Computed values

crystal & symmetry & functional & result \\
\hline
K2Na(O2)4 & P-1 & r²SCAN & electron effective mass at 21° from the b axis 2.8 m0; effective mass m$_n$* for electrons 14° away from [1$\bar{1}$1] 6.9 m0; effective mass m$_n$* for electrons 25° away from [11$\bar{1}$] 11 m0 \\
monoclinic BrHIRb$_3$ & C2/m & r²SCAN+rVV10 & enthalpy of formation -1.27 eV atom⁻¹ \\